- orthorhombic ordered Al₀.₅In₀.₅P₀.₅As₀.₂₅Sb₀.₂₅ in Pmm2, no. 25: HSE03 (remark: doubtful: it includes the strain energy of another functional's geometry) formation energy referenced to the Pmm2 phases of In₄P₂AsSb and Al₄P₂AsSb 10.29 meV/atom